First-principles data

(3-aminopropyl)triethoxysilane adsorbed on hydroxylated anatase TiO2(001), with 4.7 terminal OH per nm², coverage 0.78 per nm², intact | r2SCAN+rVV10 (remark: the real surface's reconstruction is left out) | surface deformation energy: 0.58 eV | adsorbate preparation energy: 0.15 eV | interaction energy between the deformed adsorbate and the deformed surface: -2.59 eV | nonlocal dispersion contribution to the adsorption energy: -0.67 eV
F-terminated Si(100)-(2×1) (one F per dimer atom), one impact of a neutral 25 eV Ar atom, incident along the normal, aimed at a point 0.1 Å from the middle of the widest gap between the top atoms, on a line that passes 1.89 Å from Si 1.2 Å below the top and 0.15 Å from Si 2.5 Å below the top, slab at 0 K, depths below the host's highest atom, negative above it | r2SCAN molecular dynamics (remark: the slab is thin for this impact; one trajectory, not a mean) | depth of the projectile at t = 37.6 fs: 0.50 Å | depth of the projectile at t = 46 fs: 1.12 Å | depth of the projectile at t = 130.5 fs: 1.98 Å | depth of the projectile at t = 256.5 fs: 2.70 Å | depth of the projectile at t = 424.5 fs: 3.57 Å | depth of the projectile at t = 550.5 fs: 3.37 Å